Computed values

Compound; Space group; Case; Functional; Remark; Result
diamond cubic silicon; #227; zinc at a substitutional site next to a silicon interstitial (Zn_Si–Si_i), N↑ − N↓ equivalent to 1 μB at q = +1 and 0 μB at q = 0; r²SCAN; "it has rearranged away from the named sites; this method missed its lab check"; "transition level ε(1+/0) measured from the VBM 0.39 eV; transition level ε(1+/0) measured down from the CBM 0.38 eV"
silicon carbodiimide nitride (Si2CN4); #41; tungsten substitutional on silicon (W_Si); DD-RSH-CAM; "spin-orbit coupling matters here, and is left out; less sure for a partly filled d or f shell; the carriers may be the host's own; a charge may not be stable"; "transition level ε(0/1-) measured from the VBM 5.22 eV; transition level ε(0/1-) measured down from the CBM 2.23 eV; transition level ε(1-/3-) measured from the VBM 6.26 eV; transition level ε(1-/3-) measured down from the CBM 1.20 eV; transition level ε(3-/4-) measured from the VBM 6.66 eV; transition level ε(3-/4-) measured down from the CBM 0.80 eV"
cristobalite-like germanium diselenide; #122; bismuth substitutional on selenium (Bi_Se); HSE06; "spin-orbit coupling matters here, and is left out; a charge may not be stable; the host's gap may be too narrow; not checked against measurements"; "transition level ε(3+/1+) measured from the VBM 0.02 eV; transition level ε(3+/1+) measured down from the CBM 2.42 eV"
zinc-blende gallium arsenide; #216; sulfur substitutional on arsenic next to hydrogen in an interstitial position (S_As–H_i), ground-state structure at each charge state q; r²SCAN; the pair may not be bound; "transition level ε(2+/0) measured from the VBM 0.11 eV; pressure dependence of the (+2/0) level above EV, d(ET − EV)/dP -30 meV/GPa; pressure coefficient of the depth of the (+2/0) charge transition level below the conduction band edge 141 meV/GPa"
luzonite Ga3AlAs4; -; phosphorus in an interstitial position (P_i), ordered alloy; HSE06; "a lower state may be missing; a charge may not be stable; this method missed its lab check"; "transition level ε(1+/0) measured from the VBM 0.85 eV; transition level ε(1+/0) measured down from the CBM 0.82 eV; transition level ε(0/1-) measured from the VBM 0.96 eV; transition level ε(0/1-) measured down from the CBM 0.71 eV"
rutile germanium dioxide; #136; osmium substitutional on germanium (Os_Ge), N↑ − N↓ equivalent to 3 μB at q = +1 and 2 μB at q = 0; HISS; "the spin is unsure; this method missed its lab check"; "transition level ε(1+/0) measured from the VBM 2.19 eV; transition level ε(1+/0) measured down from the CBM 2.85 eV"
As1 Ge1 Se1; #52; palladium in an interstitial position (Pd_i); HSE06; "a lower state may be missing; less sure for a partly filled d or f shell; this method missed its lab check"; "transition level ε(2+/1+) measured from the VBM 0.45 eV; transition level ε(2+/1+) measured down from the CBM 1.84 eV; transition level ε(1+/0) measured from the VBM 0.82 eV; transition level ε(1+/0) measured down from the CBM 1.47 eV"
wurtzite gallium nitride; -; indium substitutional on gallium next to hydrogen in an interstitial position (In_Ga–H_i), ground-state structure at each charge state q; HSE06; not checked against measurements; "transition level ε(1+/1-) measured from the VBM 2.83 eV; pressure dependence of the (+1/-1) level above EV, d(ET − EV)/dP 2 meV/GPa; pressure coefficient of the depth of the (+1/-1) charge transition level below the conduction band edge 36 meV/GPa"